[r2SCAN] a-Co31Ni26Fe23B20 (remark: a learned potential made the glass; this method failed its lab check): phonon contribution to the thermal conductivity at room temperature = 0.87 W/m·K
[r2SCAN+rVV10] amorphous In68Mg18Al14 oxide (remark: a learned potential made the glass): mass density (ρ) = 5.866 g/cm³, elastic modulus (E) = 115.318 GPa, average cation coordination = 5.205, average bond length d_avg = 2.089 Å, ΔE_form = -2.152 eV per atom
[r2SCAN+D3] melt-quenched amorphous S77Ge16Ga7 (remark: a learned potential made the glass): energy of formation per atom = -0.209 eV per atom
[r2SCAN+rVV10] amorphous Si76N24 at 2.615 g/cm³ (remark: a learned potential made the glass; this method failed its lab check; its conductivities tend to be low): harmonic Allen-Feldman heat conductivity at room temperature = 0.821 W/m·K, thermal diffusivity coefficient at room temperature = 0.440 mm²/s
[r2SCAN+rVV10] melt-quenched amorphous SiO2-doped HfO2 (24 mol% SiO2) (remark: a learned potential made the glass): specific heat capacity in the harmonic approximation at 500 K = 0.372 kJ/(kg K), specific heat capacity in the harmonic approximation at 600 K = 0.387 kJ/(kg K)
[HSE06] amorphous Zr2Al2O7, interstitial Co (remark: this method missed its lab check; a learned potential made the glass; only 2 of 6 sites gave a value): σ[ε_vert(+3→+4) − E_VBM] over sites = 0.24 eV
[r2SCAN+rVV10] melt-quenched amorphous Se53Ge47 (remark: a learned potential made the glass): specific heat capacity in the harmonic approximation at 500 K = 0.322 kJ/(kg K), specific heat capacity in the harmonic approximation at 600 K = 0.324 kJ/(kg K)
[r2SCAN+rVV10] amorphous Ge39Si11S50 (remark: a learned potential made the glass): average Z*(Ge) = 1.54 e, average Z*(S) = -1.80 e, average Z*(Si) = 2.70 e